Calculated properties

With r2SCAN with half a core hole, we obtain for an O atom (neighbours Zn at 1.91 Å (which has 4 O), In at 2.10 Å (5 O), Zn at 2.10 Å (4 O), In at 2.22 Å (5 O)) in low-density amorphous InGaZnO4 (5.24 g/cm³) (defect-free, quenched sample 4, 1 eV broadening, energy scale calibrated to ZnO's measured peak) (remark: not checked against measurements; a learned potential made the glass) a cross section at the 1st of 3 maxima in the O K-edge NEXAFS spectrum of 0.94 Mb, an O K-edge XAS intensity at the top of peak 2 of 3 (as a cross section) of 1.01 Mb and a peak absorption cross section σ_peak at the oxygen K edge (3rd peak out of 3) of 0.50 Mb.